formula, symmetry, system, functional, remark, result
amorphous In-Ga-Zn oxide (In:Ga:Zn = 1:1:2), -, "O atom (bonded to 2 In and 2 Ga at 1.91 to 2.42 Å), defect-free, quenched sample 7", HSE06 on r2SCAN geometries, "such values missed their lab check; a learned potential made the glass; the sign means little, as η is near 1", quadrupole coupling C_Q of ¹⁷O 3.05 MHz
Si dangling bond with three N back-bonds plus an added H atom near the interface between Si₃N₄ and the polar faces of GaN, -, "1.0 Å into the amorphous Si3N4 from interface 2, the N face, (000-1), of GaN against Si3N4", HSE06 hybrid DFT, one site in one model; a lower structure may be missing; a form with H as a separate proton is probably lower; not checked against measurements, passivation reaction energy (negative if exothermic) exchanging atoms with H2 molecules (Fermi level at mid-gap of GaN) -0.23 eV
"splitting of adsorbed BH₂N(C(CH₃)(NCH₃))(CH₃) into surface-bound BH₂ and N,N'-dimethylacetamidinate fragments on the (0001) face of ruthenium", -, "Me-amd: N,N'-dimethylacetamidinate", harmonic transition-state theory on RPBE//rev-vdW-DF2, -, log10 of the reaction probability per collision from the gas (300 °C) -0.6
layered h-BeO (constrained to planar sheets), -, stress-free, r2SCAN+rVV10, -, effective coordination number of Be 3.0; mean bond length of Be 1.550 Å; effective coordination number of O 3.0; mean bond length of O 1.550 Å
wurtzite AlN, P6₃mc, "Ge–vacancy complex (Ge_Al–Vac_N), charge -1, spin 1/2, about Cs symmetry, nucleus: N with 4 Al at 1.89 to 1.98 Å, 1.98 Å from the atom with the most spin, mean of 2 alike", r2SCAN on HSE06 geometries, this charge is never the stable one; in a test radical the isotropic part was over 25% off the all-electron value, isotropic ¹⁴N hyperfine coupling a 19.5 MHz; axial ¹⁴N hyperfine coupling b (A∥ = a + 2b) 1.41 MHz
elementary step CoH(PF₃)₄* → Co(PF₃)₄* + H* on the Si-terminated (111) surface of CoSi₂ at a preadsorbed Si coverage of 6.1 nm⁻², -, 1.49 nm² cell, r2SCAN+rVV10//rev-vdW-DF2, "the same calculation in rev-vdW-DF2 missed its lab check on clean surfaces' barriers; the barrier may be too low, as DFT didn't follow the whole path; the clean surface's cell may differ in width", "energy of the transition state less that on the clean surface, both relative to the gas -0.56 eV"
reaction HI* → H* + I* on Ir(111) precovered with 2.5 Me-amd per nm², -, "1.61 nm² cell, Me-amd: N,N'-dimethylacetamidinate", harmonic transition-state theory on r2SCAN+rVV10//rev-vdW-DF2, the same calculation in rev-vdW-DF2 missed its lab check on clean surfaces' barriers; any barrier to entering the layer is left out; the saddle is mainly another motion than the bond's breaking, "log10 of the reaction probability per collision from the gas (300 °C, if the layer doesn't block it) 0.0"
reaction 2 [RuF5]2(g) + 16 SiH3Cl(g) → Ru4Si3(s) + 5 SiF4(g) + 8 SiCl2(g) + 24 H2(g), -, -, ωB97M-V with measured sublimation enthalpies and rev-vdW-DF2's formation energy of the solid, this method missed its lab check, reaction enthalpy at 298 K -39.17 eV
abstraction reaction RuF₅ + GeH₃ → RuF₄ + GeH₃F in the gas phase, -, -, ωB97X-D3(BJ), -, Hirshfeld charge on the Ru in the first product 0.99 e; Ge-F distance (new bond in the second product) 1.75 Å; Ge-F Mayer bond order (new bond in the second product) 0.92; Hirshfeld charge on the Ge in the second product 0.41 e
monoclinic HfO₂, P2₁/c, "In–Li complex (In_Hf–Liᵢ), charge -1, spin 1/2, about C1 symmetry", HSE06 hybrid DFT, this charge is never the stable one, net spin on all the Hf atoms 0.63 electrons; net spin on all the In atoms 0.00 electrons; net spin on all the Li atoms 0.01 electrons; net spin on all the O atoms 0.35 electrons
OH-terminated α-cristobalite SiO₂(101) with 4.9 OH nm⁻² as single silanols, -, "reaction O-SiH2(SiH3)* + NH3 → O-SiH2(NH2)* + SiH4 (co-reactant's ligand exchange; following O-H* + Si3H8 → O-SiH2(SiH3)* + SiH4; the grafted Si is bonded to one O of the surface), 1.63 nm² cell", HSE06-D3(BJ)//r2SCAN+rVV10 with a ωB97M-V cluster correction, r2SCAN+rVV10 missed its lab check on barriers; a higher saddle may lie on the way, activation barrier (from the adsorbed state) 1.64 eV; transition-state energy (relative to the separated reactants) 0.89 eV; reverse barrier (from the adsorbed products) 1.85 eV
interstitial O near SiO₂-covered polar faces of Al₀.₂₅Ga₀.₇₅N, -, "0.4 Å into the amorphous SiO2 from interface 2, the N face, (000-1), of Al0.25Ga0.75N against SiO2, bonded to 1 N + 1 Si at charge +1, bonded to 1 Al + 1 Ga + 1 Si at charge -2", r2SCAN meta-GGA, one site in one model; includes a wider rearrangement of the stack; the same calculation in HSE06 missed its lab check, transition level above valence band of Al0.25Ga0.75N (+1/0) 0.39 eV
P substituted at the Ir position in non-crystalline Ir₄₅Ta₅₅, -, mean over sites, PBEsol on r2SCAN geometries, not checked against measurements; a learned potential made the glass; only 1 site gave a value; sites were chosen for an easy hop of the host's atom, binding energy to a neighbouring Ir vacancy (positive if they attract) 0.14 eV; barrier to hop into a neighbouring Ir vacancy 0.13 eV
free-standing (110) slab of tetragonal (P42/nmc) Hf₀.₅Zr₀.₅O₂ with 6 cation layers, -, "indexed on a 3.6 × 3.6 × 5.2 Å cell, Hf and Zr in alternate planes, with 1 × (3 O replaced by 2 N) on each face per 26 Å² cell", PBEsol on r2SCAN+rVV10 geometries, not checked against measurements; it may have no barrier to the lower form; only metastable, "surface energy (mean of both faces, relative to the crystal and free NH3 and H2O at 0 K) 4.63 J/m2; magnitude of the difference between its faces' vacuum levels 1.54 eV"
a-In–Ga–Zn–O with cation ratio In:Ga:Zn = 2:1:3, -, "Zn atom (bonded to 4 O; 3.69 Å from the defect) at interstitial H (charge -1; as H on metal; nearest metals In at 1.8 Å, Zn at 2.4 Å, Zn at 2.5 Å, In at 2.8 Å and Zn at 3.0 Å)", HSE06 on r2SCAN geometries, such values missed their lab check; a learned potential made the glass; usually not the lowest form at this charge, quadrupole coupling C_Q of ⁶⁷Zn -27.7 MHz
Si₀.₅Ge₀.₅(100)-(2×1):H (one H per dimer atom), -, "etch step (*Ge)2(*GeH)SiH + H2O2(g) → (*Ge)(*GeH)SiH(OH) + *Ge(OH) (H2O2 breaking the Si-Ge back bond), at the Si that starts bonded to H at 1.49, Ge at 2.38, Ge at 2.39 and Ge at 2.45 Å, whose 2.39 Å bond breaks, 1.22 nm² cell", HSE06-D3(BJ)//r2SCAN+rVV10, not checked against measurements; one random arrangement of the alloy, adsorption energy before reaction (negative if bound) -0.28 eV; reaction energy (from the separated reactants to the product) -3.55 eV